Relaxed structures from a DFT study of a Ga vacancy near the interface of Al2O3 on In0.5Ga0.5As(110)

They can include metastable forms and reference structures, such as a clean host or a free molecule. Learned potentials proposed many of the starting structures, and made any amorphous part.

A periodic cell (Al60As54Ga29H4In24O90, charge -3), relaxed in r2SCAN:
261
Lattice="11.849 0 0 0 12.4576 0 0.4713 -0.3127 30.4117" pbc="T T T"
As 1.646 8.357 0.232
As 7.34 8.448 0.202
As 1.655 0.102 0.335
As 1.671 4.226 0.262
As 7.707 0.014 0.436
Ga 9.739 2.806 0.525
As 7.662 4.367 0.483
Ga 3.085 6.301 0.573
Ga 8.778 6.575 0.631
Ga 8.852 10.296 0.665
Ga 2.719 10.423 0.931
Ga 2.792 2.193 0.964
H 8.735 0.726 1.31
In 0.196 8.352 2.427
In 6.078 -0.002 2.489
In 0.104 0.071 2.471
In 0.231 4.231 2.473
In 6.038 4.281 2.531
As 10.386 6.301 2.54
In 6.036 8.33 2.475
As 10.396 10.398 2.603
As 4.525 2.127 2.684
As 4.4 6.299 2.679
As 4.44 10.417 2.683
As 10.444 2.181 2.829
As 1.686 0.026 4.633
As 7.636 4.189 4.647
Ga 9.014 6.267 4.635
As 1.686 8.334 4.634
As 7.621 8.332 4.614
Ga 8.999 10.406 4.648
As 7.617 0.024 4.661
Ga 3.076 2.103 4.71
As 1.721 4.203 4.663
Ga 3.081 6.279 4.723
Ga 3.052 10.412 4.732
Ga 8.995 2.106 4.783
In 6.026 -0.002 6.746
In 11.939 -0.001 6.707
In 11.933 4.139 6.711
In 6.038 4.157 6.725
In 6.043 8.297 6.719
In 11.927 8.309 6.695
As 10.326 10.384 6.746
As 4.424 2.079 6.796
As 4.43 6.229 6.788
As 10.338 6.222 6.75
As 4.429 10.37 6.796
As 10.331 2.064 6.869
As 1.674 -0.041 8.812
Ga 3.022 2.049 8.842
As 1.649 4.122 8.832
As 7.604 4.114 8.848
Ga 3.031 6.2 8.814
Ga 8.977 6.196 8.836
As 1.654 8.271 8.805
As 7.605 8.266 8.841
Ga 3.045 10.335 8.849
Ga 8.954 10.359 8.807
As 7.576 -0.03 8.882
Ga 8.967 2.031 8.927
In 11.917 -0.087 10.882
As 4.363 2.01 10.932
In 5.974 4.077 10.902
In 11.877 4.077 10.908
As 4.383 6.167 10.869
As 10.298 6.167 10.95
In 11.907 8.268 10.891
As 4.43 10.288 10.917
As 10.276 10.325 10.882
In 5.975 -0.051 10.977
As 10.294 1.988 11.029
In 6.025 8.213 10.95
Ga 2.967 6.173 12.878
As 1.735 12.295 12.929
Ga 2.983 1.981 12.997
As 7.488 4.02 13.044
As 1.65 4.07 12.968
Ga 8.864 6.084 13.008
As 1.604 8.251 13.003
Ga 3.139 10.239 13.02
Ga 8.968 10.315 12.994
As 7.506 -0.093 13.113
Ga 8.891 1.953 13.107
As 7.581 8.202 13.068
In 11.772 12.117 14.774
As 4.279 6.216 14.917
In 11.609 8.337 14.946
As 10.278 6.041 15.038
As 4.253 1.945 15.149
As 10.473 1.905 15.074
In 11.966 4.035 15.082
In 5.754 4.087 15.064
As 4.547 10.276 15.153
As 9.964 10.316 15.171
In 6.114 8.139 15.278
In 6.139 0.064 15.407
Ga 2.552 6.324 16.649
Ga 2.757 9.859 16.804
As 7.571 3.616 16.939
As 1.575 12.129 16.958
Ga 2.696 1.97 17.072
Ga 8.972 5.859 17.113
As 1.054 8.14 17.121
As 1.443 4.155 17.346
Ga 9.861 1.516 17.449
As 6.901 7.019 17.514
As 7.439 1.218 17.588
H 6.727 4.083 18.083
H 3.501 9.484 18.223
O 10.7 9.904 18.223
O 3.5 6.622 18.28
O 10.804 2.777 18.538
Al 11.522 11.348 18.512
O 10.66 0.38 18.849
O 3.447 1.444 18.875
O 9.938 5.447 18.855
O 4.995 4.073 19.144
Al 11.357 4.409 19.158
Al 2.23 0.101 19.343
Al 3.832 5.336 19.409
Al 3.919 7.957 19.388
O 8.115 9.945 19.419
Al 7.18 8.457 19.53
O 5.307 9.073 19.541
Al 9.886 9.252 19.593
O 8.925 7.759 19.842
O 0.912 11.218 19.773
O 6.325 11.608 19.927
Al 11.243 1.727 19.971
Al 4.058 2.7 19.986
O 1.183 1.355 20.25
O 2.807 4.097 20.213
Al 9.023 6.111 20.235
O 3.317 11.257 20.208
O 2.36 8.359 20.313
Al 4.981 10.618 20.331
Al 6.284 4.041 20.386
O 0.715 5.682 20.369
O 4.565 6.6 20.426
O 5.97 2.333 20.494
O 7.401 5.396 20.519
Al 1.969 10.088 20.548
Al 6.404 0.681 20.685
O 11.391 8.544 20.668
Al 8.244 11.134 20.688
O 11.031 3.568 20.776
Al 0.855 7.393 20.846
O 10.003 10.647 20.844
O 8.129 0.492 21.045
O 6.803 7.948 21.339
Al 1.673 4.607 21.474
Al 5.951 6.374 21.527
O 10.708 1.121 21.639
O 3.594 2.104 21.638
Al 1.905 1.775 21.797
O 9.867 5.926 21.831
O 5.443 4.56 21.852
Al 11.203 9.935 21.929
O 5.339 0.372 22.025
O 5.034 10.171 22.085
Al 9.053 1.366 22.212
Al 10.226 4.194 22.221
O 1.252 9.971 22.151
O 7.761 10.467 22.324
O 1.197 3.189 22.515
Al 6.502 9.222 22.506
O 8.78 3.108 22.568
O 2.67 5.43 22.67
O 0.628 7.036 22.668
O 1.452 0.476 22.926
Al 4.892 1.93 22.948
Al 10.688 7.15 22.944
Al 11.508 0.388 23.044
O 5.225 6.612 23.114
O 10.492 8.862 23.179
Al 4.826 11.595 23.221
Al 4.371 5.022 23.297
O 11.098 11.218 23.302
O 8.975 0.41 23.7
O 11.161 4.358 23.687
Al 2.011 9.644 23.701
O 2.931 8.158 23.802
O 6.502 1.935 23.869
Al 2.005 6.597 23.877
Al 8.012 11.341 23.872
O 4.322 3.393 23.989
O 4.123 0.706 24.08
Al 7.647 3.265 24.088
O 6.175 8.726 24.145
O 3.254 10.872 24.106
O 6.33 11.681 24.175
O 11.209 1.532 24.343
Al 0.495 2.964 24.279
Al 2.393 0.532 24.45
Al 4.563 7.632 24.366
O 6.951 4.722 24.6
O 10.158 6.675 24.551
Al 10.777 10.015 24.587
O 2.1 2.209 24.912
O 3.644 5.99 24.868
O 0.734 9.62 24.89
O 8.922 10.252 24.907
Al 11.276 5.32 25.22
Al 6.093 0.644 25.287
Al 9.523 1.232 25.272
O 8.871 2.898 25.315
O 0.956 6.373 25.352
Al 3.723 2.771 25.53
O 12.138 3.833 25.811
Al 6.591 8.464 25.853
O 2.096 -0.213 26
O 7.777 0.493 26.003
O 7.562 6.971 26.006
Al 3.359 11.012 25.951
Al 9.313 7.01 26.082
O 4.878 8.094 26.087
Al 6.886 5.274 26.24
O 4.974 11.441 26.246
O 5.036 1.779 26.291
O 10.83 10.3 26.387
Al 3.809 5.563 26.605
O 3.001 3.952 26.704
O 10.282 5.689 26.717
O 2.605 9.617 26.714
Al 0.745 9.844 26.73
Al 8.986 10.063 26.724
O 10.117 1.417 26.918
O 7.155 9.781 26.857
O 5.403 5.381 27.03
Al 9.032 3.019 27.132
Al 1.223 6.758 27.111
Al 1.315 3.611 27.233
O 9.473 8.344 27.209
O 7.779 4.304 27.435
O 2.942 6.916 27.41
O 12.181 8.205 27.549
Al 3.801 8.513 27.467
Al 5.797 10.722 27.635
Al 1.757 0.285 27.819
Al 7.988 0.335 27.818
O 0.943 1.953 27.836
O 0.78 5.234 27.939
O 0.712 11.249 27.9
O 9.086 11.396 27.88
Al 4.976 1.207 28.055
O 6.285 -0.125 28.231
O 3.414 0.521 28.198
O 10.434 3.538 28.177
O 8.071 2.021 28.291
Al 10.879 5.207 28.318
Al 11.067 1.82 28.439
O 4.787 9.554 28.413
Al 10.832 11.301 28.529
Al 10.668 8.21 28.575
Al 6.98 3.347 28.841
O 5.45 2.587 28.971
O 10.953 0.353 29.315
O 10.484 6.587 29.326
O 10.583 9.746 29.422
H 4.64 6.008 29.846

A periodic cell (Al60As54Ga29H4In24O90, charge -3), relaxed in r2SCAN:
261
Lattice="11.849 0 0 0 12.4576 0 0.4713 -0.3127 30.4117" pbc="T T T"
As 1.642 8.353 0.24
As 7.337 8.447 0.206
As 1.65 0.097 0.332
As 1.671 4.224 0.265
As 7.711 0.015 0.437
Ga 9.744 2.806 0.529
As 7.657 4.36 0.47
Ga 3.084 6.3 0.579
Ga 8.773 6.57 0.627
Ga 8.849 10.292 0.671
Ga 2.714 10.421 0.932
Ga 2.789 2.187 0.96
H 8.738 0.723 1.315
In 0.189 8.355 2.432
In 6.078 0.005 2.484
In 0.1 0.077 2.466
In 0.228 4.237 2.474
In 6.036 4.287 2.522
As 10.38 6.304 2.543
In 6.035 8.335 2.476
As 10.394 10.404 2.61
As 4.523 2.133 2.683
As 4.399 6.305 2.687
As 4.44 10.423 2.676
As 10.443 2.187 2.839
As 1.684 0.044 4.626
As 7.63 4.205 4.648
Ga 9.011 6.281 4.638
As 7.62 8.348 4.616
As 1.682 8.35 4.638
As 7.617 0.042 4.658
Ga 3.074 2.12 4.708
As 1.718 4.22 4.666
Ga 3.078 6.296 4.73
Ga 3.048 10.429 4.718
Ga 8.997 10.423 4.652
Ga 8.992 2.125 4.79
In 6.024 0.026 6.738
In 11.933 0.03 6.693
In 6.036 4.186 6.728
In 11.932 4.167 6.714
In 6.04 8.32 6.716
In 11.923 8.334 6.699
As 4.423 2.108 6.795
As 10.333 6.248 6.759
As 4.426 6.256 6.8
As 4.429 10.396 6.774
As 10.324 10.411 6.75
As 10.326 2.095 6.88
As 1.674 0 8.791
Ga 3.025 2.09 8.842
As 1.651 4.161 8.835
Ga 3.031 6.24 8.829
Ga 8.972 6.231 8.846
As 1.649 8.309 8.812
As 7.598 8.299 8.843
Ga 3.041 10.372 8.814
Ga 8.947 10.392 8.808
As 7.574 0.009 8.874
Ga 8.961 2.073 8.936
As 7.597 4.153 8.86
In 11.902 -0.039 10.844
As 4.367 2.068 10.939
In 5.981 4.137 10.927
In 11.877 4.127 10.904
As 4.368 6.213 10.902
In 11.905 8.311 10.901
As 4.429 10.335 10.864
As 10.271 10.365 10.881
In 5.971 -0.001 10.96
As 10.294 2.044 11.039
As 10.297 6.213 10.963
In 6.018 8.255 10.95
As 1.725 -0.108 12.876
Ga 2.943 6.227 12.913
Ga 3.125 10.281 12.942
Ga 2.964 2.032 12.986
As 1.625 4.12 12.985
Ga 8.897 6.164 13.045
As 1.584 8.303 13.024
Ga 8.961 10.361 12.993
As 7.528 -0.019 13.08
Ga 8.888 2.028 13.116
As 7.502 4.1 13.078
As 7.577 8.249 13.072
In 11.743 12.217 14.698
As 4.246 6.238 14.963
As 4.63 10.342 14.963
As 4.205 1.996 15.143
As 10.429 1.982 15.139
In 5.731 4.117 15.071
In 11.922 4.121 15.085
As 10.279 6.154 15.128
In 11.69 8.456 15.078
As 9.973 10.396 15.166
In 6.113 0.112 15.32
In 6.104 8.161 15.28
Ga 3.006 10.16 16.738
Ga 2.604 6.425 16.778
As 1.558 12.21 16.818
As 7.46 3.58 17.013
Ga 2.628 2.038 17.062
Ga 8.888 5.834 17.145
As 1.332 8.414 17.159
As 1.314 4.199 17.402
Ga 9.75 1.36 17.462
As 6.817 6.98 17.522
As 7.342 1.16 17.566
H 6.545 4.018 18.132
H 3.856 10.355 18.056
O 10.66 9.701 18.169
Al 11.614 11.088 18.264
O 3.495 6.596 18.411
O 10.683 0.098 18.625
O 3.411 1.427 18.791
O 10.572 2.524 18.942
O 9.814 5.291 18.909
Al 11.183 4.172 19.1
Al 2.273 0.05 19.227
O 4.636 4.179 19.263
O 8.09 9.876 19.426
Al 7.152 8.394 19.541
O 5.256 9.026 19.518
Al 3.967 7.828 19.574
Al 9.871 9.176 19.599
O 0.951 11.124 19.593
Al 3.283 5.335 19.697
O 8.897 7.688 19.846
Al 11.284 1.191 19.881
O 6.333 11.595 19.908
Al 3.941 2.658 19.979
O 1.19 1.164 20.23
O 5.914 2.333 20.273
O 2.502 3.755 20.321
Al 6.069 4.073 20.303
Al 8.922 6.047 20.279
O 2.49 8.529 20.35
Al 4.966 10.613 20.265
O 3.33 11.361 20.264
O 1.588 5.982 20.366
O 7.268 5.376 20.521
Al 6.424 0.716 20.599
O 4.414 6.504 20.64
Al 2.011 10.19 20.576
O 11.424 8.499 20.677
Al 8.214 11.106 20.656
O 9.995 10.612 20.805
O 11.464 4.186 20.888
Al 1.039 7.524 20.935
O 8.168 0.495 20.957
O 6.729 7.899 21.344
Al 1.407 4.521 21.51
O 10.753 1.087 21.593
Al 5.901 6.293 21.6
O 3.629 1.991 21.651
Al 1.921 1.744 21.755
O 5.381 4.433 21.904
O 9.745 5.953 21.894
Al 11.184 9.911 21.911
O 5.486 0.422 22.032
O 5.043 10.196 22.032
O 1.233 9.97 22.137
Al 9.082 1.351 22.155
Al 10.291 4.276 22.253
O 7.755 10.443 22.301
O 8.896 3.103 22.506
Al 6.474 9.211 22.487
O 1.113 3.018 22.594
O 0.596 6.989 22.671
O 2.525 5.23 22.788
O 1.489 0.416 22.913
Al 11.556 0.373 23.047
Al 4.927 1.943 22.958
Al 10.663 7.151 22.954
O 5.213 6.489 23.201
O 10.477 8.86 23.169
Al 4.873 11.617 23.173
Al 4.263 4.94 23.305
O 11.082 11.212 23.27
O 8.97 0.41 23.651
O 11.193 4.382 23.724
Al 2.021 9.62 23.685
O 2.902 8.101 23.754
Al 8.024 11.331 23.841
O 6.545 1.959 23.883
Al 1.969 6.523 23.907
O 4.163 0.671 24.053
O 4.332 3.349 24.055
Al 7.724 3.265 24.054
O 6.13 8.695 24.115
O 3.28 10.83 24.077
O 6.348 11.662 24.177
Al 0.509 2.914 24.323
Al 2.432 0.5 24.431
O 11.212 1.485 24.352
Al 4.523 7.574 24.375
O 7.111 4.75 24.557
O 10.174 6.69 24.58
Al 10.781 10.011 24.571
O 3.571 5.973 24.899
O 0.741 9.617 24.87
O 8.928 10.253 24.891
O 2.116 2.153 24.969
Al 6.127 0.648 25.263
Al 9.533 1.194 25.257
O 8.92 2.869 25.295
Al 11.28 5.314 25.258
O 0.936 6.371 25.398
Al 3.724 2.736 25.586
O 12.139 3.808 25.841
Al 6.574 8.449 25.824
Al 3.374 10.954 25.915
O 2.12 -0.263 25.98
O 7.806 0.474 25.986
O 7.559 6.973 26.011
Al 9.31 7.002 26.098
O 4.865 8.065 26.083
Al 6.919 5.254 26.196
O 4.973 11.389 26.247
O 5.054 1.734 26.295
O 10.833 10.272 26.366
Al 3.799 5.533 26.617
O 10.261 5.667 26.737
O 2.603 9.578 26.706
Al 0.745 9.827 26.718
Al 8.99 10.043 26.71
O 2.999 3.922 26.751
O 7.158 9.756 26.832
O 10.127 1.381 26.911
O 5.411 5.315 26.943
Al 9.046 2.994 27.113
Al 1.227 6.746 27.149
O 9.475 8.333 27.227
Al 1.31 3.591 27.265
O 7.786 4.275 27.413
O 2.951 6.886 27.45
Al 3.804 8.488 27.474
O 12.185 8.199 27.569
Al 5.805 10.687 27.628
Al 1.774 0.261 27.779
Al 8.004 0.311 27.804
O 0.947 1.92 27.841
O 0.704 11.242 27.887
O 9.096 11.368 27.877
O 0.769 5.219 27.965
Al 4.993 1.168 28.055
O 6.304 -0.159 28.22
O 3.418 0.511 28.2
O 10.439 3.506 28.18
O 8.082 1.996 28.276
Al 10.867 5.184 28.334
Al 11.071 1.787 28.424
O 4.799 9.52 28.418
Al 10.834 11.288 28.543
Al 10.669 8.2 28.588
Al 6.989 3.322 28.818
O 5.464 2.555 28.965
O 10.934 0.341 29.331
O 10.48 6.573 29.338
O 10.59 9.736 29.439
H 4.643 6.005 29.854

A periodic cell (Al60As54Ga29H4In24O90, charge -1), relaxed in r2SCAN:
261
Lattice="11.849 0 0 0 12.4576 0 0.4713 -0.3127 30.4117" pbc="T T T"
As 1.652 4.107 0.148
As 1.644 8.224 0.188
As 7.373 8.263 0.156
As 1.63 12.407 0.327
As 7.836 4.145 0.398
Ga 3.094 6.17 0.49
Ga 9.098 1.898 0.605
Ga 8.918 6.454 0.616
Ga 8.952 10.04 0.681
Ga 2.745 10.286 0.84
As 7.745 12.285 0.793
Ga 2.744 2.069 0.868
H 8.543 12.299 2.08
In 0.224 4.119 2.354
In 0.28 8.215 2.431
In 6.073 8.202 2.449
In 6.13 4.156 2.465
As 10.441 6.196 2.538
In 0.172 12.344 2.507
As 10.485 2.019 2.621
As 4.461 2.11 2.611
As 4.444 6.155 2.576
As 4.419 10.246 2.63
As 10.442 10.232 2.622
In 5.853 12.394 2.693
As 1.687 4.108 4.578
As 7.668 4.094 4.597
Ga 9.039 6.179 4.62
As 1.739 8.212 4.621
As 7.627 8.227 4.583
Ga 8.991 10.299 4.643
As 1.728 12.388 4.639
Ga 3.064 2.046 4.686
Ga 9.004 2.004 4.651
Ga 3.125 6.144 4.655
Ga 3.074 10.299 4.717
As 7.6 12.388 4.678
In 0.113 -0.066 6.708
As 4.433 2.023 6.748
As 10.351 2.001 6.741
In 6.063 4.083 6.688
In 11.95 4.083 6.674
As 4.447 6.144 6.73
As 10.358 6.164 6.716
In 0.106 8.241 6.676
In 6.045 8.222 6.692
As 10.35 10.32 6.702
In 6.035 -0.055 6.794
As 4.453 10.308 6.764
As 1.694 -0.07 8.799
Ga 3.039 2.018 8.811
Ga 8.997 2.004 8.848
As 1.665 4.085 8.786
As 7.638 4.084 8.786
Ga 3.046 6.159 8.774
Ga 8.998 6.171 8.807
As 1.687 8.241 8.769
As 7.627 8.238 8.783
Ga 3.067 10.31 8.827
Ga 8.982 10.325 8.774
As 7.613 -0.058 8.88
In 5.995 4.067 10.836
As 4.409 6.161 10.823
As 10.319 10.33 10.827
In 11.955 -0.079 10.893
As 4.381 2.006 10.89
In 11.919 4.081 10.89
As 10.346 6.174 10.895
In 6.032 8.218 10.879
In 11.947 8.275 10.864
As 4.449 10.302 10.889
In 6.002 -0.044 10.981
As 10.332 1.994 10.954
As 1.697 4.109 12.945
As 7.561 4.054 12.932
Ga 3.013 6.221 12.859
Ga 9.003 10.344 12.929
As 1.716 -0.116 12.969
Ga 3.009 2.004 12.974
Ga 8.917 6.118 12.95
As 7.626 8.23 12.952
As 1.653 8.294 12.964
Ga 3.149 10.319 13.001
As 7.546 -0.062 13.102
Ga 8.94 1.97 13.058
In 5.812 4.181 14.889
As 4.311 6.298 14.927
In 11.656 8.366 14.898
In 11.802 12.138 14.909
As 10.333 6.068 14.984
As 10.493 1.941 15.05
As 4.324 2.074 15.087
In 12.014 4.054 15.069
In 6.081 8.269 15.076
As 9.981 10.318 15.1
As 4.563 10.401 15.124
In 6.164 0.19 15.396
Ga 2.543 6.401 16.661
Ga 2.777 10.029 16.803
As 1.665 -0.165 16.934
As 7.533 3.833 16.88
Ga 2.778 2.016 17.034
Ga 9.04 5.86 17.067
As 1.093 8.272 17.088
As 1.486 4.225 17.329
As 7.393 7.704 17.308
Ga 9.882 1.595 17.445
As 7.439 1.463 17.601
H 6.614 4.364 17.936
O 10.395 10.037 18.163
O 3.546 6.659 18.277
H 3.455 9.598 18.251
O 10.874 2.843 18.494
Al 9.049 9.106 18.524
O 10.547 0.456 18.93
O 3.38 1.509 18.884
O 9.957 5.55 18.852
O 5.032 4.1 19.174
Al 11.371 4.48 19.169
Al 10.98 11.237 19.207
Al 2.106 0.118 19.296
Al 3.852 5.36 19.408
Al 3.828 7.982 19.428
O 5.834 11.894 19.521
O 5.189 9.11 19.606
O 7.846 10.089 19.557
Al 6.934 8.519 19.703
O 0.802 11.145 19.697
O 8.736 7.852 19.779
Al 11.197 1.819 19.98
Al 4.05 2.722 19.982
O 2.84 4.136 20.234
Al 8.997 6.216 20.216
O 1.109 1.344 20.274
O 2.272 8.361 20.343
Al 4.843 10.739 20.258
O 3.156 11.307 20.285
Al 6.298 4.077 20.437
O 0.725 5.658 20.424
O 4.552 6.636 20.449
O 7.366 5.48 20.491
Al 6.327 0.669 20.559
O 5.986 2.375 20.599
Al 1.876 10.103 20.557
O 10.951 3.595 20.754
O 10.199 10.857 20.826
Al 8.456 11.07 20.865
O 8.043 0.381 21.011
Al 0.854 7.342 20.974
O 11.254 8.287 21.084
O 6.742 7.997 21.435
Al 1.727 4.621 21.519
O 10.628 1.175 21.634
O 3.578 2.114 21.631
Al 5.921 6.404 21.579
Al 1.893 1.774 21.78
O 9.811 5.962 21.812
O 5.479 4.614 21.909
O 5.358 0.384 22.001
Al 11.149 9.878 21.997
O 5.066 10.252 22.028
Al 8.946 1.385 22.14
Al 10.169 4.239 22.203
O 1.189 9.981 22.175
O 7.847 10.456 22.425
O 8.704 3.136 22.534
O 1.193 3.198 22.503
Al 6.481 9.304 22.57
O 2.713 5.433 22.73
O 0.672 6.968 22.785
Al 10.706 7.275 22.813
O 1.428 0.498 22.933
Al 4.907 1.954 22.887
Al 11.471 0.42 23.001
O 5.215 6.666 23.168
Al 4.8 11.634 23.175
O 10.435 8.932 23.338
O 11.051 11.268 23.332
Al 4.409 5.056 23.355
O 8.925 0.467 23.657
O 11.121 4.342 23.669
Al 1.973 9.674 23.719
O 6.482 1.957 23.861
Al 2.034 6.601 23.941
O 2.915 8.2 23.871
O 4.328 3.406 23.981
Al 7.981 11.416 23.971
O 4.128 0.736 24.069
Al 7.601 3.308 24.065
O 3.243 10.899 24.103
Al 0.478 2.995 24.248
O 6.138 8.802 24.2
O 6.272 11.679 24.174
O 11.199 1.562 24.315
Al 2.388 0.559 24.441
Al 4.555 7.69 24.421
O 10.178 6.704 24.487
O 6.892 4.744 24.628
Al 10.76 10.107 24.655
O 2.09 2.235 24.923
O 3.67 6.034 24.929
O 0.744 9.751 24.956
O 8.897 10.358 25.011
Al 6.02 0.682 25.228
Al 9.542 1.305 25.16
Al 11.272 5.372 25.157
O 8.839 2.936 25.293
O 0.966 6.396 25.404
Al 3.72 2.803 25.51
O 12.125 3.865 25.794
O 7.727 0.481 25.924
Al 6.588 8.532 25.904
Al 3.36 11.012 25.937
O 2.126 -0.178 26.019
O 7.567 7.031 25.993
Al 9.332 7.057 26.015
O 4.861 8.187 26.151
O 5.015 1.798 26.295
Al 6.886 5.341 26.252
O 4.952 11.462 26.311
O 10.811 10.351 26.447
O 3.035 3.995 26.702
Al 3.835 5.617 26.66
O 10.244 5.682 26.676
O 10.116 1.429 26.82
O 2.568 9.72 26.84
Al 0.707 9.959 26.794
Al 8.999 10.115 26.804
O 7.159 9.826 26.954
Al 9.013 3.064 27.092
O 5.433 5.467 27.098
Al 1.223 6.816 27.136
Al 1.35 3.685 27.183
O 9.481 8.364 27.208
O 7.784 4.339 27.434
O 2.941 6.966 27.451
Al 3.777 8.575 27.54
O 12.193 8.279 27.581
Al 7.927 0.364 27.688
Al 5.773 10.751 27.705
Al 1.806 0.358 27.766
O 0.969 1.999 27.768
O 0.772 5.263 27.931
O 0.566 11.493 27.957
O 9.078 11.499 27.977
Al 4.978 1.247 28.056
Al 11.109 1.871 28.19
O 8.066 2.016 28.219
O 6.296 -0.09 28.286
O 3.411 0.606 28.282
O 10.422 3.521 28.253
Al 10.871 5.223 28.268
O 4.769 9.595 28.515
Al 10.674 8.25 28.562
Al 10.755 11.49 28.719
Al 6.987 3.359 28.797
O 5.461 2.625 28.965
O 10.515 6.602 29.299
O 10.587 9.816 29.436
O 10.721 0.724 29.455
H 4.636 5.866 29.754
